Crystal & Symmetry & Method & Result \\
\hline
CaAuCd & Pnma & r²SCAN & N_3d(E_F) of Ca in states/(eV·Ca atom) 0.42; N_5d(E_F) of Au in states/(eV·Au atom) 0.041; N_4d(E_F) of Cd in states/(eV·Cd atom) 0.005 \\
Al3Ti4Y2N3 & C2/c & r²SCAN & n(N 2p) per atom summed over filled states 4.1; centroid of the occupied N 2p PDOS (E_F = 0) -5.01 eV \\
Ru5NbHf2B2 & P4/mbm & r²SCAN & ratio of absorption cross-section to particle volume for a small sphere suspended in water at wavelengths of 400 to 700 nm 6.7 μm²/μm³; ratio of absorption cross-section to particle volume for a small sphere suspended in water at wavelengths of 700 to 1350 nm 2.2 μm²/μm³ \\
SnPdRhTi & I-4m2 & r²SCAN & free-carrier plasma energy without interband screening 1.85 eV; minimum unscreened ħω_p over polarizations 1.59 eV; lowest plasmon energy 13.75 eV; solar absorptivity of the opaque material 47 %; VLT (10 nm film) 20 %; width of the photon-energy range with hyperbolic dispersion 0.00 eV \\
GaZnPtPd & F-43m & r²SCAN & mean Bader effective charge Q_B of Pd -0.39 e; mean Bader effective charge Q_B of Pt -0.97 e; mean Bader effective charge Q_B of Zn 0.62 e; mean Bader effective charge Q_B of Ga 0.74 e \\
Bi2TmK3S6 & C2/m & r2SCAN+rVV10 & enthalpy of formation -1.37 eV atom⁻¹ \\
Ta4Li3RbO12 & Im-3 & r²SCAN & hull distance 59 meV/atom; cohesive energy 6.43 eV atom⁻¹; density 7.55 g/cm3; spin-orbit-corrected formation energy per atom -2.860 eV atom⁻¹ \\
C26H20FeN10O4S2 & P-1 & r2SCAN+rVV10 & energy separation to the next valence band of the same spin 2.14 eV; separation of the valence-band edges of the two spin channels 1.63 eV \\
Ir3RhCa2As4 & P-4m2 & r²SCAN & width of the photon-energy range with hyperbolic dispersion 0.02 eV; average interband contribution to Im(ε) in the 800–2500 nm range 35 \\
C7H10B2O5 & P-1 & r2SCAN+rVV10 shifted to the HSE06 gap & photon energy at which the direct absorption coefficient reaches 1 μm⁻¹ 4.63 eV; computed onset–gap separation (E_onset − E_gap) 0.03 eV; photon energy at which the direct absorption coefficient reaches 10 μm⁻¹ 4.68 eV; direct absorption coefficient at 589 nm 0.00 per μm; ideal PCE at 0.5 μm absorber thickness (direct transitions only) 0.0 % \\
Pt3Fe5 & Cmmm & r²SCAN & shortest Fe–Pt bond length 2.60 Å; nearest-neighbour spacing d(Fe–Fe) 2.66 Å \\
Ga2Co3Gd & P6/mmm & r²SCAN & magnetic polarization J 0.51 T; spin polarization at E_F 31 % \\
Mg5Pt10Si16 & F-43m & r²SCAN & elastic shear modulus 69.4 GPa; Young's modulus E 179 GPa; Poisson's coefficient ν 0.29; density 8.36 g/cm3; incompressibility K 142 GPa; universal elastic anisotropy index 0.03 \\
Ga6Cu6Ca & Immm & r²SCAN & electronic density of states at the Fermi level N(E_F) 0.29 per eV per atom \\
La2Pd2Ag3 & C2/m & r²SCAN & elastic shear modulus 23.1 GPa; Young's modulus E 63.3 GPa; Poisson's coefficient ν 0.37; density 8.74 g/cm3; incompressibility K 81.7 GPa; universal elastic anisotropy index 0.93 \\
ErGdH2Br4 & P-6m2 & r2SCAN+rVV10 & n(Br 4p) per atom summed over filled states 5.3; mean energy of the filled bromine 4p states measured from the valence band edge -2.14 eV \\